Calculated properties

| Compound | Case | Functional | Remark | s-projected atomic spin population (PAW sphere) [electrons] | Atomic p spin population (PAW sphere) [electrons] |
|---|---|---|---|---|---|
| low-density amorphous InGaZnO4 (4.75 g/cm³) | O atom (neighbours Ga at 1.82 Å (which has 4 O), In at 2.12 Å (5 O), In at 2.14 Å (3 O); 3.41 Å from the defect) at an O vacancy holding one H (charge 0; as H on metal; the missing O was bonded to 2 In and 1 Ga; nearest metals Ga at 1.8 Å, In at 2.3 Å, Zn at 2.9 Å, In at 3.0 Å and Ga at 3.1 Å) | DFT (r2SCAN) | a learned potential made the glass; this form is never the stable one in HSE06 | 0.010 | 0.053 |